Simulation summary

Formula & Symmetry & System & Theory & Remark & Result & experimental value \\
\hline
Pb5Mg2Se2Te5 & R3m & +1.5% biaxial strain in the (0001) plane & hybrid DFT (HSE06) & - & calculated lowest direct band-gap energy E_dir 0.956 eV; total energy per atom referenced to zero strain 2.979 meV atom⁻¹; half-trace of the in-plane stress tensor (compression negative) 1.037 GPa & - \\
cubic BeZn3Se4 & #215 & +3% uniaxial strain along [001] & GLLB-SC & - & calculated lowest direct band-gap energy E_dir 2.912 eV & - \\
orthorhombic ZrSeTe & #24 & +1% uniaxial strain along [010] & GW (G0W0 from HSE06) & - & calculated lowest direct band-gap energy E_dir 2.691 eV; 50th-percentile optical transition energy 5.076 eV & - \\
B1 CdS & - & - & WC+SOC & doubtful: the gap is so narrow that the bands may be crossed or inverted & calculated lowest direct band-gap energy E_dir 1.536 eV & CdS (P63mc): band gap = 2.4 eV (295 K) \\